Within hybrid DFT (HSE06), Sr(Y) in tetragonal YFePd₆ [P4/mmm] (site fraction 1/4) is found to have a mean density of states in a window of roughly ±0.4 eV centred on E_F of 0.439 states/eV per atom, a spin polarisation in the vicinity of the Fermi level of -30.96 %, a total spin magnetic moment of the cell of 17.9 Bohr magnetons and a largest atomic spin magnetic moment of 3.926 Bohr magnetons.
Within DFT-LDA, rhombohedral Sc₈C₃Se₃O [R3̄m] is found to have a mean density of states in a window of roughly ±0.4 eV centred on E_F of 0.416 states/eV per atom.
Within hybrid DFT (HSE06), Ru(Ge)× in cubic Zr₄Ru₇Ge₆ [Im3̄m] (supercell size: 34 atoms) is found to have a mean density of states in a window of roughly ±0.4 eV centred on E_F of 0.219 states/eV per atom.
Ti(Ta) (6-fold site) in Ta₄AlC₃ MAX phase (x_Ti = 12.5%) was studied in r2SCAN+SOC, where its mean density of states in a window of roughly ±0.4 eV centred on E_F equals 0.245 states/eV per atom.
La5Ni5Cu2 [C2/m] was studied in HISS, where its mean density of states in a window of roughly ±0.4 eV centred on E_F equals 0.494 states/eV per atom.
A neutral Au vacancy in Pt9AuCu2 [P4/mmm] (48-atom cell) was studied in r2SCAN+SOC, where its mean density of states in a window of roughly ±0.4 eV centred on E_F equals 0.877 states/eV per atom.
Mg5In [Cmmm] was studied in SCAN, where its mean density of states in a window of roughly ±0.4 eV centred on E_F equals 0.427 states/eV per atom.
Ir(Rh) in cubic ScHfRhCo [F4̄3m] (site fraction 1/8) was studied in hybrid DFT (HSE06), where its mean density of states in a window of roughly ±0.4 eV centred on E_F equals 0.310 states/eV per atom, its spin polarisation in the vicinity of the Fermi level equals 59.78 %, its total spin magnetic moment of the cell equals 8.439 Bohr magnetons and its largest atomic spin magnetic moment equals 1.716 Bohr magnetons.
A neutral Au-on-Zn antisite in Au2AgZn [P4/mmm] (32-atom cell) was studied in DFT (PBEsol), where its mean density of states in a window of roughly ±0.4 eV centred on E_F equals 0.270 states/eV per atom.
Within hybrid DFT (HSE06), Y(La) (site 2 of 2) in rhombohedral La₆RuIr₂Rh [R3] (site fraction 1/18) is found to have a mean density of states in a window of roughly ±0.4 eV centred on E_F of 0.459 states/eV per atom.
Ge substituting for Al (site 3 of 3) in NbIr4Al5 [P4/mmm] (1 in 20) was studied in DFT (r2SCAN), where its mean density of states in a window of roughly ±0.4 eV centred on E_F equals 0.322 states/eV per atom.
Within TM, Pd(Rh) (next to 1 Au and 6 La) in rhombohedral La₆Rh₂CoAu [R3] (site fraction 1/8) is found to have a mean density of states in a window of roughly ±0.4 eV centred on E_F of 0.900 states/eV per atom.